Simulation summary

When Ta in Im-3m is calculated with r2SCAN + spin-orbit coupling + Boltzmann transport, the ρph(295 K) is 14.4 uOhm cm and the ρph(373 K) is 18.4 uOhm cm. When InAu₂Lu₂ in P4/mbm is calculated with RPBE + Boltzmann transport (remark: the same calculation in r2SCAN missed its lab check; the phonons aren't converged; the lattice has imaginary phonons at 295 K in one or more functionals), the ρph along the a axis at 295 K is 54.5 uOhm cm, the ρc(295 K), phonon-limited is 23.4 uOhm cm and the directionally averaged electron-phonon resistivity at 295 K is 37.8 uOhm cm. When AlLuSi in Cmcm is calculated with PBEsol + Boltzmann transport (remark: the same calculation in r2SCAN missed its lab check), the ρph along the a axis at 295 K is 11.2 uOhm cm, the phonon-limited electrical resistivity along b at 295 K is 26.1 uOhm cm, the ρc(295 K), phonon-limited is 14.5 uOhm cm and the directionally averaged electron-phonon resistivity at 295 K is 15.3 uOhm cm.